Simulation summary

Within ωB97M-V//r2SCAN+rVV10, the reaction Hf* + SiF4(g) → [1 Si in Hf's place]* + HfF4(g) at a top Hf atom (originally bonded to 6 O) on bare (-111) surface of monoclinic HfO2 (1.31 nm² cell) (remark: not checked against measurements) is found to have a ΔE of the conversion reaction of 2.63 eV.